First-principles data

Calculations on ordered Hf0.75Ti0.25 (space group #25) with DFT-r2SCAN yield a plasma frequency ω_p of 3.86 eV, a root mean square (RMS) electron velocity on the Fermi surface of 4.23 ×10⁵ m/s, an electrical resistivity times electron MFP of 14.4 ×10⁻¹⁶ Ω m², a minimum plasma frequency of 3.82 eV, a maximum plasma frequency of 3.91 eV and a ρλ product along the best axis of 13.4 ×10⁻¹⁶ Ω m².

Calculations on TiPd6Au2 (space group #12) with DFT-r2SCAN yield a plasma frequency ω_p of 3.52 eV, a root mean square (RMS) electron velocity on the Fermi surface of 4.29 ×10⁵ m/s, an electrical resistivity times electron MFP of 18.5 ×10⁻¹⁶ Ω m², a minimum plasma frequency of 2.91 eV, a maximum plasma frequency of 4.31 eV and a ρλ product along the best axis of 13.5 ×10⁻¹⁶ Ω m².

Calculations on Ti3CrRu4 (space group #123) with DFT-r2SCAN yield a plasma frequency ω_p of 3.08 eV, a root mean square (RMS) electron velocity on the Fermi surface of 4.01 ×10⁵ m/s, an electrical resistivity times electron MFP of 24.3 ×10⁻¹⁶ Ω m², a minimum plasma frequency of 2.50 eV, a maximum plasma frequency of 3.34 eV and a ρλ product along the best axis of 20.0 ×10⁻¹⁶ Ω m².

With r²SCAN+rVV10, we obtain for YbAgBi (space group P63mc) a plasma frequency ω_p of 1.62 eV, a root mean square (RMS) electron velocity on the Fermi surface of 3.91 ×10⁵ m/s, an electrical resistivity times electron MFP of 77.1 ×10⁻¹⁶ Ω m², a minimum plasma frequency of 1.17 eV, a maximum plasma frequency of 1.80 eV and a ρλ product along the best axis of 65.5 ×10⁻¹⁶ Ω m².

With DFT-r2SCAN, we obtain for Ni2Rh4GaAl (space group #123) a plasma frequency ω_p of 4.58 eV, a root mean square (RMS) electron velocity on the Fermi surface of 3.35 ×10⁵ m/s, an electrical resistivity times electron MFP of 12.4 ×10⁻¹⁶ Ω m², a minimum plasma frequency of 4.51 eV, a maximum plasma frequency of 4.61 eV and a ρλ product along the best axis of 12.3 ×10⁻¹⁶ Ω m².

With DFT-r2SCAN, we obtain for RuIr2Zn (space group #123) a plasma frequency ω_p of 6.30 eV, a root mean square (RMS) electron velocity on the Fermi surface of 5.79 ×10⁵ m/s, an electrical resistivity times electron MFP of 7.54 ×10⁻¹⁶ Ω m², a minimum plasma frequency of 5.41 eV, a maximum plasma frequency of 6.70 eV and a ρλ product along the best axis of 6.69 ×10⁻¹⁶ Ω m².

Calculations on Mg3Rh2In (space group Cmmm) with DFT-r2SCAN yield a plasma frequency ω_p of 4.63 eV, a root mean square (RMS) electron velocity on the Fermi surface of 5.86 ×10⁵ m/s, an electrical resistivity times electron MFP of 15.0 ×10⁻¹⁶ Ω m², a minimum plasma frequency of 3.38 eV, a maximum plasma frequency of 5.28 eV and a ρλ product along the best axis of 11.9 ×10⁻¹⁶ Ω m².

With DFT-r2SCAN, we obtain for Ti2CuBi3 (space group #115) a plasma frequency ω_p of 3.36 eV, a root mean square (RMS) electron velocity on the Fermi surface of 3.72 ×10⁵ m/s, an electrical resistivity times electron MFP of 18.1 ×10⁻¹⁶ Ω m², a minimum plasma frequency of 1.66 eV, a maximum plasma frequency of 3.95 eV and a ρλ product along the best axis of 13.5 ×10⁻¹⁶ Ω m².

Calculations on Cu3AuSn (space group #198) with DFT-r2SCAN yield a plasma frequency ω_p of 5.22 eV, a root mean square (RMS) electron velocity on the Fermi surface of 6.48 ×10⁵ m/s and an electrical resistivity times electron MFP of 13.1 ×10⁻¹⁶ Ω m².

Calculations on SrNiCu3 (space group #63) with DFT-r2SCAN yield a plasma frequency ω_p of 3.51 eV, a root mean square (RMS) electron velocity on the Fermi surface of 4.22 ×10⁵ m/s, an electrical resistivity times electron MFP of 18.0 ×10⁻¹⁶ Ω m², a minimum plasma frequency of 3.24 eV, a maximum plasma frequency of 3.99 eV and a ρλ product along the best axis of 13.9 ×10⁻¹⁶ Ω m².

Calculations on BaNi2N4 (space group Cmmm) with DFT-r2SCAN yield a plasma frequency ω_p of 4.07 eV, a root mean square (RMS) electron velocity on the Fermi surface of 6.99 ×10⁵ m/s, an electrical resistivity times electron MFP of 21.1 ×10⁻¹⁶ Ω m², a minimum plasma frequency of 1.17 eV, a maximum plasma frequency of 6.80 eV and a ρλ product along the best axis of 7.60 ×10⁻¹⁶ Ω m².

With DFT-r2SCAN, we obtain for V4Co2N (space group #227) a plasma frequency ω_p of 2.09 eV, a root mean square (RMS) electron velocity on the Fermi surface of 1.62 ×10⁵ m/s, an electrical resistivity times electron MFP of 20.9 ×10⁻¹⁶ Ω m² and a transport spin polarization of 0.0 %.

Calculations on Mg2WB6 (space group P6/mmm) with DFT-r2SCAN yield a plasma frequency ω_p of 4.58 eV, a root mean square (RMS) electron velocity on the Fermi surface of 6.63 ×10⁵ m/s, an electrical resistivity times electron MFP of 16.3 ×10⁻¹⁶ Ω m², a minimum plasma frequency of 2.90 eV, a maximum plasma frequency of 6.78 eV and a ρλ product along the best axis of 7.56 ×10⁻¹⁶ Ω m².

Calculations on Ag3Au2In (space group C2/c) with DFT-r2SCAN yield a plasma frequency ω_p of 6.52 eV, a root mean square (RMS) electron velocity on the Fermi surface of 10.1 ×10⁵ m/s, an electrical resistivity times electron MFP of 12.3 ×10⁻¹⁶ Ω m², a minimum plasma frequency of 6.29 eV, a maximum plasma frequency of 6.72 eV and a ρλ product along the best axis of 11.4 ×10⁻¹⁶ Ω m².

With DFT-r2SCAN, we obtain for V5Co (space group #65) a plasma frequency ω_p of 5.15 eV, a root mean square (RMS) electron velocity on the Fermi surface of 3.70 ×10⁵ m/s, an electrical resistivity times electron MFP of 7.61 ×10⁻¹⁶ Ω m², a minimum plasma frequency of 4.67 eV, a maximum plasma frequency of 5.69 eV and a ρλ product along the best axis of 6.22 ×10⁻¹⁶ Ω m².

Calculations on La3Au4Al4 (space group #71) with DFT-r2SCAN yield a plasma frequency ω_p of 4.02 eV, a root mean square (RMS) electron velocity on the Fermi surface of 4.75 ×10⁵ m/s, an electrical resistivity times electron MFP of 15.0 ×10⁻¹⁶ Ω m², a minimum plasma frequency of 3.06 eV, a maximum plasma frequency of 4.46 eV and a ρλ product along the best axis of 11.8 ×10⁻¹⁶ Ω m².